DFT results

Q: What does r2SCAN give for orthorhombic calcium hafnium oxide (CaHfO) [Cmcm]?
A: The volume is 16.9 Å³/atom.

Q: What does r2SCAN+rVV10 give for MgCoTe3 [P21/m]?
A: The volume is 24.5 Å³/atom.

Task: estimate the r2SCAN result for triclinic barium copper nitride (BaCu4N2) [P-1].
Answer: volume 14.7 Å³/atom

Task: estimate the r2SCAN result for GaSi3N5 [Cm].
Answer: volume 10.7 Å³/atom